Simulation summary

Formula, Case, Method, Remark, Result
"Si(110), with one H on each top Si atom, then modified (added HF: 0.8 per nm²)", "recoil ejection of F from the surface, kick along the outward normal to the F atom, which has 1 F-Si bond to the surface and is outermost, 1.25 nm² cell at 0 K", r²SCAN molecular dynamics, not checked against measurements, estimated outward kinetic energy of the ejected F atom after a recoil of 7.243 eV 0.25 eV; estimated outward kinetic energy of the ejected F atom after a recoil of 8.804 eV 2.05 eV
5-coordinate surface site on α-AlF3(01-12), "ligand transfer F* + AlCl(CH3)2 → CH3* + AlFCl(CH3), which hands CH3 to a top Al atom (originally bonded to 5 F), lateral cell area of 1.92 nm²", HSE06-D3(BJ)//r²SCAN+rVV10, not checked against measurements, "most strongly bound state energy found, relative to the isolated reactants -2.07 eV; ΔE_rxn from the most strongly bound state found to the separated products 2.96 eV"